Simulation summary

r2SCAN predicts that a (100) film of Zn2InAl2 (about 10 Å thick (on the ordered crystal's own axes)) has a theoretical energy gap of 0.00 eV.
PBEsol gives cobalt substituting for iron (CoFe) (site 4 of 5) in Fe7Ni2Pt3 (P2/m) (substitution level 1/14) a ΔE_sub of 0.06 eV.
EAM (force field) gives ordered W1.5Mo1.5Al (R32) (remark: without LO-TO splitting) a highest Γ-point phonon frequency of 310 1/cm.
PBEsol predicts that RuSeSn (P2_1/c) has a volume of 19.9 Å³ per atom.
r2SCAN-L gives åkermanite-type CuO7Si2Sr2 a largest local spin magnetic moment μ_spin of 0.666 μB.
MS1 predicts that ordered Mg0.5Zn0.5Se0.75Te0.25 (Cm) has a hole effective mass mh* harmonically averaged over directions of 0.381 m_0.
r2SCAN predicts that a (10-11) slab of OSr (around 15 angstroms thick, outermost oxygen swapped out for selenium) has a conduction band minimum below the vacuum level of 5.34 eV.
r2SCAN predicts that Al2Ga3N3Sb2 (Cm) has a volume of 17.5 Å³ per atom.
HSE03 predicts that the (110) surface of Ir2MgY3 (P4/mmm) (9.8 Å thick film) has a theoretical energy gap of 0.00 eV.
LDA gives the (10-10) surface of Ga2Mg6Mn (P-62m) (6.9 Å thick film) (remark: not the ground state; doubtful: it includes the strain energy of another functional's geometry) a surface energy σ of 0.89 J/m².
HSE06 predicts that Ta substituting for Al (site 2 of 3) in FeAl6 (Cmcm) (1 in 24) has a ΔE_sub of -0.06 eV.
HSE06 predicts that Au3Ca2Zn6 (P-62m) (remark: doubtful) has a N(E) within ~0.4 eV of EF of 0.316 states/eV per atom.